DFT results

Compound & Space group & Theory & Theoretical band gap [eV] \\
\hline
Rb$_2$Ge$_2$Si$_2$O$_7$ & P-31m, no. 162 & DFT-HSE06 & 4.4 \\
Cs$_2$SnO$_2$ & P2$_1$2$_1$2$_1$, no. 19 & DFT-HSE06 & 2.9 \\